According to DFT (r2SCAN), Au4Ga3Sn3 (space group P3m1) has a density of states N(E) averaged over approximately EF ± 0.4 eV of 0.327 states/eV per atom.
At the hybrid DFT (HSE06) level, substitutional Zr on the Hf site (Zr_{Hf}) in AlGe4Hf2 (space group P-4m2) (1 in 8) shows a density of states N(E) averaged over approximately EF ± 0.4 eV of 0.223 states/eV per atom.
According to hybrid DFT (HSE06), In2Se (space group P63/mmc) (remark: doubtful) has a density of states N(E) averaged over approximately EF ± 0.4 eV of 0.236 states/eV per atom.
According to hybrid DFT (HSE06), Ti2RhSi2 (space group P4/mbm) has a density of states N(E) averaged over approximately EF ± 0.4 eV of 0.320 states/eV per atom.
According to DFT (r2SCAN), Sc6SeTe2 (space group C2/m) has a density of states N(E) averaged over approximately EF ± 0.4 eV of 0.786 states/eV per atom.
According to DFT (PBEsol), a neutral Cu vacancy in Hf4RhCu (space group P4/mmm) (24-atom cell) has a density of states N(E) averaged over approximately EF ± 0.4 eV of 0.796 states/eV per atom.
At the HISS level, substitutional Hg on the Al site (Hg_{Al}) (site 2 of 2) in D022 vanadium trialuminide (1 in 27) shows a density of states N(E) averaged over approximately EF ± 0.4 eV of 0.234 states/eV per atom.
At the WC level, substitutional Au on the Si site (Au_{Si}) in A15 trimolybdenum silicide (1 in 8) shows a density of states N(E) averaged over approximately EF ± 0.4 eV of 0.489 states/eV per atom.
At the SOGGA level, Cu4MgP2 (space group C2/m) shows a density of states N(E) averaged over approximately EF ± 0.4 eV of 0.157 states/eV per atom.
According to SG4, Sn2PN3 (space group P21) has a density of states N(E) averaged over approximately EF ± 0.4 eV of 0.146 states/eV per atom.
According to rev-vdW-DF2, substitutional Pd on the Pt site (Pd_{Pt}) in Al3CuNi3Pt (space group P4mm) (1 in 4) has a density of states N(E) averaged over approximately EF ± 0.4 eV of 0.416 states/eV per atom.
According to vdW-DF-C09, a neutral vacancy on the W sublattice (V_{W}) (site 1 of 5) in CuIr5MoW5 (space group Pm) (24-atom cell) has a density of states N(E) averaged over approximately EF ± 0.4 eV of 0.742 states/eV per atom.
According to DFT (r2SCAN), substitutional Li on the Ni site (Li_{Ni}) in B20 nickel monosilicide (space group P2_13) (1 in 16) has a density of states N(E) averaged over approximately EF ± 0.4 eV of 0.351 states/eV per atom.
At the LAK level, barium ruthenate (space group P6_3mc) (remark: doubtful: the cells may be in different spin or electronic states, so their differences needn't come from the stated change) shows a density of states N(E) averaged over approximately EF ± 0.4 eV of 0.587 states/eV per atom.
According to r²SCAN+D3(BJ)+SOC, a neutral vacancy on the Ga sublattice (V_{Ga}) in BGa2Ru2Y (space group P4/mmm) (24-atom cell) has a density of states N(E) averaged over approximately EF ± 0.4 eV of 0.409 states/eV per atom.
At the DFT (LDA) level, Nb3B2 (space group P4/mbm) shows a density of states N(E) averaged over approximately EF ± 0.4 eV of 0.333 states/eV per atom.